Simulation summary

Q: What does rev-vdW-DF2//r2SCAN+rVV10 give for the etch step (*N)2Si(OH)2 + H2O(g) + H2O(g) → (*N)Si(OH)3 + *NH + H2O(g) (H2O breaking the Si-N back bond, with a second H2O as the proton's relay; once the site has reacted with 1 H2O) on amorphous Si3N4 with NH2 and NH surface densities of 4.3 and 4.3 nm⁻² (at the Si that starts bonded to O at 1.65, O at 1.66, N at 1.74 and N at 1.74 Å, whose 1.74 Å bond breaks, 1.16 nm² cell) (remark: not checked against measurements; a better way to the gas may need less; its edge-sharing tetrahedra may be unusually reactive; one patch of a glass that a learned potential made; one site of one small amorphous model; the surface is metastable, as it has a lower form)?
A: The desorption energy E_des of the volatile product is 0.35 eV.

Q: What does r2SCAN+rVV10 give for the reaction P(SiH3)3(g) + Cl* → P(SiH3)2* + SiH3Cl(g) (exchange with a surface group; the two bonds swap partners) at a surface Ge atom on (2×1) phase of Cl-covered Ge(001) (2.56 nm² cell) (remark: not checked against measurements; includes a rearrangement after desorption)?
A: The energy of desorption of the gaseous product is -0.16 eV.

Q: What does HSE06-D3(BJ)//r2SCAN+rVV10 give for the etch step (*O)SiF3 + CF3(g) → *OCF3 + SiF3(g) (CF3• breaking the last Si-O back bond, from the O side; once the site has reacted with 1 HF) on F-covered amorphous SiO2 (4.1 F atoms/nm²) (at a site where one Si atom starts bonded to F at 1.56, F at 1.56, F at 1.57, O at 1.60 Å, 1.45 nm² cell) (remark: not checked against measurements; includes a rearrangement after desorption; one patch of a glass that a learned potential made; one site of one small amorphous model; the surface is metastable, as it has a lower form)?
A: The ΔE_des of the gaseous product is -0.15 eV.

Q: What does HSE06-D3(BJ)//r2SCAN+rVV10 give for the reaction Ga(CH3)3(g) + NH2* → NH(Ga(CH3)2)* + CH4(g) (exchange with a surface group; the two bonds swap partners) at a surface Al atom on otherwise adsorbate-free AlN(10-10) surface (a neighbouring N bears H, 1.23 nm² cell) (remark: not checked against measurements; includes a rearrangement after desorption; other bonds change too; the reference surface relaxed to a lower form; the surface rearranged as it relaxed)?
A: The energy of desorption of the gaseous product is -0.28 eV.